{"formula": "Y4Ag2ZnAl", "sg": "R-3m", "case": "(10-10) surface, 5.8 Å film", "xc": "rev-vdW-DF2", "density of states N(E) averaged over approximately EF ± 0.2 eV [states/eV per atom]": 0.951}
{"formula": "CoFeSi", "case": "(010)-cut slab, around 7 Å in thickness", "xc": "HSE06", "density of states N(E) averaged over approximately EF ± 0.2 eV [states/eV per atom]": 0.209, "spin polarization P close to the Fermi level [%]": -1.13, "highest spin moment of any atom [Bohr magnetons]": 3.130}
{"formula": "FeCaC(100) surface", "sg": "#129", "case": "film 12.0 angstroms in thickness", "xc": "mBEEF", "density of states N(E) averaged over approximately EF ± 0.2 eV [states/eV per atom]": 0.502}
{"formula": "diyttrium carbide(001) surface", "sg": "#227", "case": "film 10.2 angstroms in thickness", "xc": "LDA", "density of states N(E) averaged over approximately EF ± 0.2 eV [states/eV per atom]": 0.909}
{"formula": "IrNi2Sb6", "sg": "P-31m", "case": "(10-11) surface, 11.3 Å film", "xc": "HSE06", "density of states N(E) averaged over approximately EF ± 0.2 eV [states/eV per atom]": 0.296}
{"formula": "MgRh2Si", "sg": "Fm-3m", "case": "(110) surface, 4.2 Å film", "xc": "r2SCAN", "remark": "doubtful", "density of states N(E) averaged over approximately EF ± 0.2 eV [states/eV per atom]": 0.454}
{"formula": "Y3Se2S2(001) surface", "sg": "#12", "case": "film 6.8 angstroms in thickness", "xc": "WC", "density of states N(E) averaged over approximately EF ± 0.2 eV [states/eV per atom]": 0.365}
{"formula": "Ga2Zr2La(100) surface", "sg": "#139", "case": "film 8.5 angstroms in thickness", "xc": "AM05", "density of states N(E) averaged over approximately EF ± 0.2 eV [states/eV per atom]": 1.389}
{"formula": "TiWSiGe3(100) surface", "sg": "#5", "case": "film 10.5 angstroms in thickness", "xc": "r2SCAN+SOC", "density of states N(E) averaged over approximately EF ± 0.2 eV [states/eV per atom]": 0.454}
{"formula": "Au6Pd2Cr(001) surface", "sg": "#12", "case": "film 6.1 angstroms in thickness", "xc": "PBEsol", "remark": "not the ground state", "density of states N(E) averaged over approximately EF ± 0.2 eV [states/eV per atom]": 0.622, "spin polarization P close to the Fermi level [%]": 38.09, "highest spin moment of any atom [Bohr magnetons]": 3.320}
{"formula": "Sn4FeMn", "sg": "#97", "xc": "PBEsol", "density of states N(E) averaged over approximately EF ± 0.2 eV [states/eV per atom]": 0.628, "spin polarization P close to the Fermi level [%]": -36.26, "highest spin moment of any atom [Bohr magnetons]": 2.188}
{"formula": "TaHf2S5Te", "sg": "#8", "case": "freestanding sheet, 2 monolayers", "xc": "HSE06+D3(BJ)", "density of states N(E) averaged over approximately EF ± 0.2 eV [states/eV per atom]": 0.271}
{"formula": "Sc2Al3Ge2", "case": "(100) film, about 10 Å thick (on the ordered crystal's own axes)", "xc": "PBEsol", "density of states N(E) averaged over approximately EF ± 0.2 eV [states/eV per atom]": 0.568}
{"formula": "Mn2Ir", "case": "(010) film, about 7 Å thick, with Ru for the outermost Ir", "xc": "r2SCAN", "density of states N(E) averaged over approximately EF ± 0.2 eV [states/eV per atom]": 0.894, "spin polarization P close to the Fermi level [%]": 16.27, "highest spin moment of any atom [Bohr magnetons]": 4.142}
{"formula": "Pt2Sc2Mg(100) surface", "sg": "#127", "case": "film 14.9 angstroms in thickness", "xc": "PBEsol", "remark": "doubtful", "density of states N(E) averaged over approximately EF ± 0.2 eV [states/eV per atom]": 0.832}
{"formula": "Ca6Pd2Ge", "sg": "P-62m", "xc": "HSE06", "density of states N(E) averaged over approximately EF ± 0.2 eV [states/eV per atom]": 0.475}
{"formula": "Ni5Si", "case": "(010)-cut slab, thickness ~11 Å, Pt replacing the outermost Ni atoms", "xc": "HSE12s", "density of states N(E) averaged over approximately EF ± 0.2 eV [states/eV per atom]": 0.217, "spin polarization P close to the Fermi level [%]": 7.50, "highest spin moment of any atom [Bohr magnetons]": 1.026}
{"formula": "Ni3Fe2Mn5(110) surface", "sg": "#123", "case": "film 8.1 angstroms in thickness", "xc": "PBEsol", "remark": "doubtful", "density of states N(E) averaged over approximately EF ± 0.2 eV [states/eV per atom]": 0.879, "spin polarization P close to the Fermi level [%]": 9.77, "highest spin moment of any atom [Bohr magnetons]": 3.692}
{"formula": "Ni3Ta2", "sg": "#129", "xc": "r2SCAN", "density of states N(E) averaged over approximately EF ± 0.2 eV [states/eV per atom]": 0.435}
{"formula": "PdNbHf", "case": "(100)-cut slab, around 8 Å in thickness, indices relative to the ordered structure's axes, outermost Pd exchanged for Ni", "xc": "r2SCAN", "density of states N(E) averaged over approximately EF ± 0.2 eV [states/eV per atom]": 0.942}
{"formula": "Nb6Ti2Zr(100) surface", "sg": "#12", "case": "film 9.6 angstroms in thickness", "xc": "r2SCAN", "density of states N(E) averaged over approximately EF ± 0.2 eV [states/eV per atom]": 1.310}
{"formula": "Au6Ba2Ge3(10-10) surface", "sg": "#189", "case": "film 6.8 angstroms in thickness", "xc": "r2SCAN+SOC", "density of states N(E) averaged over approximately EF ± 0.2 eV [states/eV per atom]": 0.657}
{"formula": "AlFeGe(001) surface", "sg": "#129", "case": "film 21.9 angstroms in thickness", "xc": "AM05", "density of states N(E) averaged over approximately EF ± 0.2 eV [states/eV per atom]": 0.576}
{"formula": "Ga3PtSr(100) surface", "sg": "#107", "case": "film 13.1 angstroms in thickness", "xc": "r2SCAN", "remark": "doubtful", "density of states N(E) averaged over approximately EF ± 0.2 eV [states/eV per atom]": 0.413}
{"formula": "Mo13W2(100) surface", "sg": "#2", "case": "film 10.2 angstroms in thickness", "xc": "HSE06", "density of states N(E) averaged over approximately EF ± 0.2 eV [states/eV per atom]": 0.522}
{"formula": "CoPt", "sg": "P4/nmm", "case": "(001) surface, 21.7 Å film", "xc": "PBEsol", "density of states N(E) averaged over approximately EF ± 0.2 eV [states/eV per atom]": 1.075, "spin polarization P close to the Fermi level [%]": -50.71, "highest spin moment of any atom [Bohr magnetons]": 1.891}
{"formula": "tantalum dihydride(111) surface", "sg": "#225", "case": "film 15.6 angstroms in thickness", "xc": "PBEsol", "density of states N(E) averaged over approximately EF ± 0.2 eV [states/eV per atom]": 0.365}
{"formula": "MnAl", "sg": "Pm-3m", "case": "(110) surface, 6.2 Å film", "xc": "optB86b-vdW", "density of states N(E) averaged over approximately EF ± 0.2 eV [states/eV per atom]": 0.792, "spin polarization P close to the Fermi level [%]": -27.54, "highest spin moment of any atom [Bohr magnetons]": 3.239}
{"formula": "Y2ScGa6", "sg": "P6/mmm", "xc": "PBEsol", "density of states N(E) averaged over approximately EF ± 0.2 eV [states/eV per atom]": 0.470}
{"formula": "Rh3MnSc2", "sg": "#65", "xc": "r2SCAN+rVV10", "density of states N(E) averaged over approximately EF ± 0.2 eV [states/eV per atom]": 0.290, "spin polarization P close to the Fermi level [%]": 20.38, "highest spin moment of any atom [Bohr magnetons]": 4.099}
{"formula": "Ba3LaO4", "sg": "I4/mmm", "case": "(100) surface, 10.7 Å film", "xc": "r2SCAN+D4", "density of states N(E) averaged over approximately EF ± 0.2 eV [states/eV per atom]": 0.396}
{"formula": "RuCo2Ni2Al5", "sg": "P4mm", "case": "(110) surface, 4.1 Å film", "xc": "PBEsol", "density of states N(E) averaged over approximately EF ± 0.2 eV [states/eV per atom]": 0.989, "spin polarization P close to the Fermi level [%]": -22.48, "highest spin moment of any atom [Bohr magnetons]": 0.654}